Simulation summary

4H-silicon carbide, Sn replacing C (Sn_C), 4H polytype, hexagonal (h) C site, neutral by r2SCAN + T-matrix (remark: not checked against measurements) -> phonon frequency at the scattering resonance 4.0 THz